DFT results

According to DFT (r2SCAN), Ge2ON2 (#36) has a formation energy of -0.6 eV/atom.
At the r²SCAN+rVV10 level, CrB6H16 (#2) shows an electron DOS mass mde of 3.6 mₑ, a conduction band effective density of states Nc at 300 K of 1.7e+20 cm⁻³, an energy offset of the next same-spin conduction band of 2.97 eV, an energy offset to the CBM of the other spin channel of 0.42 eV, a mh* of 11 mₑ and a mdh* of 7.7 mₑ.
At the DFT (r2SCAN) level, Sr2MgSbO6 (R-3) shows a Vzz(O) of 4.59 ×10²¹ V/m², an EFG asymmetry parameter η at the O site of 0.11, a size of the O NMR quadrupolar coupling CQ of 2.84 MHz and an O NQR frequency ν_NQR (highest line) of 0.851 MHz.
At the DFT (r2SCAN) level, Cr2CAs (#166) shows an interband ε2 averaged over 800–2500 nm of 29.
According to r²SCAN+U, Na2CoFeF8 (Cmmm) has a Bader partial charge averaged over Na sites of 0.91 e, a Bader partial charge averaged over Co sites of 1.99 e, a Bader partial charge averaged over Fe sites of 2.14 e and a Bader partial charge averaged over F sites of -0.74 e.
At the r²SCAN + SOC level, AlPSe4 (#112) shows a spin splitting of the valence band of 0.00 meV and a spin-orbit-induced spin splitting in the conduction band of 0.00 meV.
At the r²SCAN+U level, TlFe(SeO4)2 (R-3) shows an absolute local spin moment on Fe including SOC of 4.06 μB.
At the r²SCAN+rVV10 level, Rb2MnSnS4 (#82) shows a max. atomic-sphere spin moment ms of 4.16 μB.
At the DFT (r2SCAN) level, MgIrPdSn (F-43m) shows a Re εr at 633 nm wavelength of -3.2 and an imaginary relative permittivity (2nk) at 633 nm of 8.9.
At the DFT (r2SCAN) level, Na4TaNb3N8 (#166) shows an electron effective mass m* of 0.74 mₑ.
According to DFT (r2SCAN), CaLa2Cu2Zn2Si4 (#71) has a free-carrier plasma energy without interband screening of 2.74 eV, a minimum Drude plasma frequency over polarization directions of 1.47 eV, an energy of the lowest plasmon mode of 13.94 eV, a percentage of solar radiation absorbed by an opaque slab of 49 %, a fraction of daylight transmitted by a 10-nm-thick film of 22 % and a hyperbolic spectral bandwidth Δ(ħω) of 0.00 eV.
At the hybrid DFT (HSE06) level, MnPO3F·2H2O (#2) shows a theoretical electronic band gap of 5.4 eV.
At the r²SCAN+U level, Bi3Mn2Sb3O14 (#166) shows an effective valence band density of states (300 K) of 1.5e+20 cm⁻³, an energy separation to the next valence band of the same spin of 0.00 eV and an energy separation between the spin-up and spin-down valence-band maxima of 0.60 eV.
According to DFT (r2SCAN), Ru4PdAl5 (#123) has an optical reflectivity R at 450 nm of 40 %, an optical reflectivity R at 550 nm of 34 %, an optical reflectivity R at 633 nm of 44 % and an optical reflectivity R at 650 nm of 47 %.
At the DFT (r2SCAN) level, Pd3InP (P1) shows an elastic stiffness C44 of 35.8 GPa, an elastic stiffness C55 of 20.1 GPa, an elastic stiffness C66 of 15.2 GPa, an elastic stiffness C14 of 8.5 GPa, an elastic stiffness C15 of 18.6 GPa and an elastic stiffness C16 of 10.8 GPa.
At the DFT (r2SCAN) level, Ni5Pd5Pt2 (#12) shows a formation energy of 0.0 eV/atom.